Calculated properties

the gas-phase reaction CH3C(O)NCH2 → CH3CO + CH2N was studied in rev-vdW-DF2//PBE0-D3(BJ) (remark: not checked against measurements), where its molar enthalpy of reaction at 298 K equals 303.5 kJ/mol.

the gas-phase reaction InMe2(NEtMe) → InHMe2 + MeN=CHMe was studied in r²SCAN-D4//PBE0-D3(BJ) (remark: not checked against measurements), where its reaction enthalpy change, ΔH_rxn (298 K) equals 93.2 kJ/mol.

the gas-phase ligand-exchange reaction RuF5 + AlCl3 → RuClF4 + AlCl2F was studied in PBE0-D3(BJ)//ωB97X-D3(BJ) (remark: not checked against measurements), where its enthalpy change from reactants to products at 298 K equals -84.4 kJ/mol.

Within r²SCAN-D4//ωB97X-D3(BJ), the gas-phase ligand-exchange reaction MoF6 + AlH(CH3)2 → MoHF5 + Al(CH3)2F (remark: not checked against measurements) is found to have an enthalpy change from reactants to products at 298 K of -57.8 kJ/mol.

Within ωB97M-V//ωB97X-D3(BJ), the gas-phase ligand-exchange reaction Co(CH2CHCH2)(CO)3 + AlCl3 → CoCl(CO)3 + Al(CH2CHCH2)Cl2 (remark: not checked against measurements) is found to have an enthalpy change from reactants to products at 298 K of 51.4 kJ/mol, a ΔrG(100 °C, 1 bar) of 28.7 kJ/mol, a ΔrG(200 °C, 1 bar) of 23.1 kJ/mol, a ΔrG(300 °C, 1 bar) of 17.6 kJ/mol and a ΔrG(400 °C, 1 bar) of 12.0 kJ/mol.

the reaction of NbCl5 with H2O2 to form Nb(OOH)Cl4 and HCl in the gas phase was studied in ωB97M-V//ωB97X-D3(BJ) (remark: this method missed its lab check on transition metals' reaction enthalpies), where its enthalpy change from reactants to products at 298 K equals -29.2 kJ/mol, its ΔrG(100 °C, 1 bar) equals -23.0 kJ/mol, its ΔrG(200 °C, 1 bar) equals -21.6 kJ/mol, its ΔrG(300 °C, 1 bar) equals -20.4 kJ/mol and its ΔrG(400 °C, 1 bar) equals -19.3 kJ/mol.

Within r²SCAN-D4//PBE0-D3(BJ), the gas-phase reaction Rh(hfac)(cod) + NH3 → Rh(NH2)(cod) + Hhfac (cod: 1,5-cyclooctadiene, hfac: hexafluoroacetylacetonato) (remark: not checked against measurements) is found to have a reaction enthalpy change, ΔH_rxn (298 K) of 203.4 kJ/mol.

the gas-phase reaction Sc(MeCp)3 + HF → Sc(MeCp)2F + MeCpH was studied in ωB97M-V//PBE0-D3(BJ) (remark: not checked against measurements), where its reaction enthalpy change, ΔH_rxn (298 K) equals -107.9 kJ/mol, its Gibbs free energy of reaction at 298 K and 1 bar equals -126 kJ/mol, its Gibbs free energy of reaction at 500 K and 1 bar equals -138 kJ/mol and its Gibbs free energy of reaction at 700 K and 1 bar equals -149 kJ/mol.

the gas-phase ligand exchange GeCl4 + Si2H6 → GeHCl3 + SiH3SiH2Cl was studied in PW6B95-D3(BJ)//ωB97X-D3(BJ) (remark: not checked against measurements), where its enthalpy change from reactants to products at 298 K equals -26.5 kJ/mol.

the gas-phase reaction Ru(chd)(CO)2 + cyclo[NHSiH2NHSiH2] → RuH(cyclo[NSiH2NHSiH2])(chd)(CO)2 (second reactant: a molecular model of a silazane ring of two Si; surface modeled: silicon nitride; chd: 1,3-cyclohexadiene) was studied in ωB97M-V//ωB97X-D3(BJ) (remark: not checked against measurements; the pair has a much lower bound form, so the molecule may stay on the site instead; a structure keeps a stray imaginary mode; the path may end in a higher isomer of the product), where its enthalpy change from reactants to products at 298 K equals 13.5 kJ/mol, its ΔrG(100 °C, 1 bar) equals 78.6 kJ/mol, its ΔrG(200 °C, 1 bar) equals 97.2 kJ/mol, its ΔrG(300 °C, 1 bar) equals 115.6 kJ/mol and its ΔrG(400 °C, 1 bar) equals 134.1 kJ/mol.

the gas-phase insertion MoH2Cp2 + SiCl2 → MoH(SiHCl2)Cp2 was studied in ωB97M-V//ωB97X-D3(BJ) (remark: this method missed its lab check on transition metals' reaction enthalpies), where its enthalpy change from reactants to products at 298 K equals -211.0 kJ/mol, its ΔrG(100 °C, 1 bar) equals -144.6 kJ/mol, its ΔrG(200 °C, 1 bar) equals -126.3 kJ/mol, its ΔrG(300 °C, 1 bar) equals -108.0 kJ/mol and its ΔrG(400 °C, 1 bar) equals -89.7 kJ/mol.

the reaction of SiBr4 with N2H4 to form SiBr3NHNH2 and HBr in the gas phase was studied in ωB97M-V//ωB97X-D3(BJ), where its enthalpy change from reactants to products at 298 K equals 1.7 kJ/mol, its ΔrG(100 °C, 1 bar) equals -0.3 kJ/mol, its ΔrG(200 °C, 1 bar) equals -0.9 kJ/mol, its ΔrG(300 °C, 1 bar) equals -1.7 kJ/mol and its ΔrG(400 °C, 1 bar) equals -2.6 kJ/mol.